First-principles data

Cr5Al2CN2 (R-3m, #166) by MACE-MPA-0 (machine-learned potential) (remark: not the ground state) → shear modulus (Hill average) 100.6 GPa, Young's modulus (Hill average) 250.8 GPa, elastic constant C11 291.9 GPa, elastic constant C12 89.63 GPa, elastic constant C13 107.1 GPa, elastic constant C33 292.9 GPa
RbLiZnTe2 (I-4m2, #119), using the KLiZnTe2 cell parameters by PBEsol → shear modulus (Hill average) 15.48 GPa, Young's modulus (Hill average) 39.21 GPa, elastic constant C11 60.40 GPa, elastic constant C12 11.05 GPa, elastic constant C13 17.07 GPa
C2H5F6N2Bi (P21/c, #14) by rVV10 → shear modulus (Hill average) 6.61 GPa, Young's modulus (Hill average) 17.02 GPa, Poisson's ratio (Hill average) 0.286
USi3 (Pm-3m) by MACE-MPA-0 (machine-learned potential) → shear modulus (Hill average) 94.63 GPa, Young's modulus (Hill average) 230.4 GPa, elastic constant C11 252.1 GPa, elastic constant C12 77.58 GPa, elastic constant C44 99.89 GPa, Poisson's ratio (Hill average) 0.217
In2MoWN6 (R3) by PET-OMat-S (machine-learned potential) → shear modulus (Hill average) 54.36 GPa, Young's modulus (Hill average) 146.0 GPa, elastic constant C11 305.7 GPa, elastic constant C12 145.0 GPa, elastic constant C13 91.07 GPa, elastic constant C33 189.2 GPa
Pt3Pd4 (R3) by EAM (force field) → shear modulus (Hill average) 64.30 GPa, Young's modulus (Hill average) 178.5 GPa, elastic constant C11 365.2 GPa, elastic constant C12 223.5 GPa, elastic constant C13 207.8 GPa, elastic constant C33 374.0 GPa
LiYbAu2P2 (P-3m1, #164) by PBEsol → shear modulus (Hill average) 23.31 GPa, Young's modulus (Hill average) 62.04 GPa, elastic constant C11 175.5 GPa, elastic constant C12 103.0 GPa, elastic constant C13 43.06 GPa, elastic constant C33 37.35 GPa
Li3BiO4 (I-43m, #217), using the Li3NbO4 cell parameters by PBEsol → shear modulus (Hill average) 60.65 GPa, Young's modulus (Hill average) 158.0 GPa, elastic constant C11 194.4 GPa, elastic constant C12 102.5 GPa, elastic constant C44 73.03 GPa
Ge6Se5Te (C2/m, #12) by MACE-MPA-0 (machine-learned potential) → shear modulus (Hill average) 23.62 GPa, Young's modulus (Hill average) 57.36 GPa, Poisson's ratio (Hill average) 0.214, longitudinal speed of sound in a polycrystal 3.413 km/s, transverse speed of sound in a polycrystal 2.058 km/s, elastic Debye temperature 235.6 K
BeZnSnGeP4 (Ama2, #40) by PET-MAD-S 1.6 (machine-learned potential) → shear modulus (Hill average) 47.25 GPa, Young's modulus (Hill average) 116.6 GPa, highest zone-centre vibration of the computed cell 558.9 cm⁻¹, energy relative to the I-4 order 26.92 meV/atom, Poisson's ratio (Hill average) 0.234, longitudinal speed of sound in a polycrystal 5.807 km/s
KCuH3 (I4/mmm, #139), using the KAuH3 cell parameters by vdW-DF2 → shear modulus (Hill average) 7.81 GPa, Young's modulus (Hill average) 18.17 GPa, elastic constant C11 17.11 GPa, elastic constant C12 4.32 GPa, elastic constant C13 3.01 GPa
TiMo5 (Cmmm, #65), using the HfMo5 cell parameters by PET-OMat-S (machine-learned potential) → shear modulus (Hill average) 74.18 GPa, Young's modulus (Hill average) 196.5 GPa, Poisson's ratio (Hill average) 0.324, longitudinal speed of sound in a polycrystal 5.677 km/s, transverse speed of sound in a polycrystal 2.895 km/s, elastic Debye temperature 379.4 K
MgCdS2 (Amm2, #38) by PBEsol → shear modulus (Hill average) 10.73 GPa, Young's modulus (Hill average) 28.51 GPa, Poisson's ratio (Hill average) 0.328, longitudinal speed of sound in a polycrystal 3.535 km/s, transverse speed of sound in a polycrystal 1.788 km/s
Ta2MoOs (Fm-3m, #225) by MACE-MPA-0 (machine-learned potential) → shear modulus (Hill average) 145.5 GPa, Young's modulus (Hill average) 383.0 GPa, elastic constant C11 591.9 GPa, elastic constant C12 223.7 GPa, elastic constant C44 124.3 GPa, Poisson's ratio (Hill average) 0.316
rutile TiO2 (P42/mnm) by r²SCAN → shear modulus (Hill average) 118.8 GPa, Young's modulus (Hill average) 304.9 GPa, energy relative to the Pbcn structure 3.69 meV/atom, Poisson's ratio (Hill average) 0.283; vs measured: shear modulus = 111.5 GPa (polycrystal, 298 K, density 4250 kg/m3, read from graph), Young's modulus = 283 GPa (rutile, ceramic), Poisson's ratio = 0.27 (rutile, isotropic average)
Hf3Pt (Pm-3n, #223) by PET-OMat-S (machine-learned potential) → shear modulus (Hill average) 41.27 GPa, Young's modulus (Hill average) 112.4 GPa, elastic constant C11 216.9 GPa, elastic constant C12 95.12 GPa, elastic constant C44 31.66 GPa, Poisson's ratio (Hill average) 0.362
Ag2CdS2 (P21/c, #14) by PBEsol → shear modulus (Hill average) 8.54 GPa, Young's modulus (Hill average) 24.46 GPa, Poisson's ratio (Hill average) 0.433, longitudinal speed of sound in a polycrystal 3.298 km/s, transverse speed of sound in a polycrystal 1.137 km/s
selenious anhydride (SeO2) (Fm-3m, #225) by BEEF-vdW → shear modulus (Hill average) 48.25 GPa, Young's modulus (Hill average) 131.2 GPa, energy relative to the P1 structure 684.5 meV/atom, Poisson's ratio (Hill average) 0.359, longitudinal speed of sound in a polycrystal 6.323 km/s
LiPt3 (Pm-3m, #221) by PET-OMat-S (machine-learned potential) → shear modulus (Hill average) 72.65 GPa, Young's modulus (Hill average) 193.4 GPa, elastic constant C11 253.6 GPa, elastic constant C12 159.4 GPa, elastic constant C44 97.12 GPa, Poisson's ratio (Hill average) 0.331
CoNi2Pd (P4/mmm, #123) by MACE-MPA-0 (machine-learned potential) → shear modulus (Hill average) 91.31 GPa, Young's modulus (Hill average) 237.6 GPa, elastic constant C11 334.7 GPa, elastic constant C12 100.5 GPa, elastic constant C13 160.6 GPa, elastic constant C33 278.5 GPa
NbPd7 (Fm-3m, #225), 3 GPa by GFN1-xTB (tight binding) → shear modulus (Hill average) 43.22 GPa, Young's modulus (Hill average) 118.7 GPa, elastic constant C11 191.9 GPa, elastic constant C12 138.3 GPa, elastic constant C44 59.57 GPa, Poisson's ratio (Hill average) 0.373
AgPd4Sn (F-43m), on the lattice of AgCu4Sn by SevenNet-l3i5 (machine-learned potential) → shear modulus (Hill average) 49.94 GPa, Young's modulus (Hill average) 143.7 GPa, elastic constant C11 418.6 GPa, elastic constant C12 372.7 GPa, elastic constant C44 83.49 GPa, Poisson's ratio (Hill average) 0.438
Ti3TaCo4Ga4 (Pmm2) by MACE-MPA-0 (machine-learned potential) → shear modulus (Hill average) 44.92 GPa, Young's modulus (Hill average) 121.4 GPa, Poisson's ratio (Hill average) 0.352, longitudinal speed of sound in a polycrystal 4.845 km/s, transverse speed of sound in a polycrystal 2.317 km/s, elastic Debye temperature 322.8 K
Ag3In4 (C2/m, #12) by SevenNet-0 (machine-learned potential) → shear modulus (Hill average) 6.18 GPa, Young's modulus (Hill average) 17.78 GPa, Poisson's ratio (Hill average) 0.439
PtCu3Al3 (R3m) by SevenNet-l3i5 (machine-learned potential) → shear modulus (Hill average) 43.00 GPa, Young's modulus (Hill average) 116.6 GPa, elastic constant C11 191.9 GPa, elastic constant C12 116.1 GPa, elastic constant C13 91.98 GPa, elastic constant C33 223.8 GPa
MgZnLa2Ge2 (Immm) by PET-MAD-S 1.6 (machine-learned potential) → shear modulus (Hill average) 32.13 GPa, Young's modulus (Hill average) 79.82 GPa, Poisson's ratio (Hill average) 0.242, longitudinal speed of sound in a polycrystal 4.003 km/s, transverse speed of sound in a polycrystal 2.335 km/s, elastic Debye temperature 267.0 K
BaRhIrSn2 (P4/nmm) by SevenNet-l3i5 (machine-learned potential) → shear modulus (Hill average) 17.73 GPa, Young's modulus (Hill average) 49.79 GPa, elastic constant C11 115.8 GPa, elastic constant C12 59.46 GPa, elastic constant C13 79.95 GPa, elastic constant C33 113.3 GPa
Fe3Al2B2 (Cmmm, #65) by MACE-MPA-0 (machine-learned potential) → shear modulus (Hill average) 118.1 GPa, Young's modulus (Hill average) 289.7 GPa, Poisson's ratio (Hill average) 0.226, longitudinal speed of sound in a polycrystal 7.458 km/s, transverse speed of sound in a polycrystal 4.437 km/s, elastic Debye temperature 687.9 K
CsRbCd2SbP (P-3m1, #164) by PET-OMat-S (machine-learned potential) → shear modulus (Hill average) 14.14 GPa, Young's modulus (Hill average) 34.91 GPa, elastic constant C11 62.02 GPa, elastic constant C12 23.74 GPa, elastic constant C13 5.27 GPa, elastic constant C33 27.66 GPa
Cu3POSe3 (Cm, #8) by SevenNet-0 (machine-learned potential) → shear modulus (Hill average) 13.15 GPa, Young's modulus (Hill average) 35.42 GPa, Poisson's ratio (Hill average) 0.346, longitudinal speed of sound in a polycrystal 3.260 km/s, transverse speed of sound in a polycrystal 1.581 km/s, elastic Debye temperature 199.2 K
CdHg2ZnS4 (Ama2, #40) by SevenNet-0 (machine-learned potential) → shear modulus (Hill average) 15.11 GPa, Young's modulus (Hill average) 41.31 GPa, highest zone-centre vibration of the computed cell 283.5 cm⁻¹, energy relative to the I-42m order 10.19 meV/atom, Poisson's ratio (Hill average) 0.367, longitudinal speed of sound in a polycrystal 3.509 km/s
zirconium(IV) selenide (ZrSe2) (R-3m, #166) by PET-OMat-S+D3(BJ) (machine-learned potential) → shear modulus (Hill average) 19.25 GPa, Young's modulus (Hill average) 49.21 GPa, elastic constant C11 105.8 GPa, elastic constant C12 24.40 GPa, elastic constant C13 14.65 GPa, elastic constant C33 44.76 GPa